Simulation summary

[r2SCAN] As-vacancy defect near the interface between Al2O3 and In0.5Ga0.5As(110), 0.6 Å into the In0.5Ga0.5As from interface 1, the upper (110) face of In0.5Ga0.5As against Al2O3, at a site bonded to 1 Al + 2 Ga + 1 In (remark: one site in one model; shallow levels aren't counted; includes a wider rearrangement of the stack): q(E_F = E_VBM), In0.5Ga0.5As = 1 e, stable charge state for the Fermi level at the In0.5Ga0.5As conduction band minimum = -1 e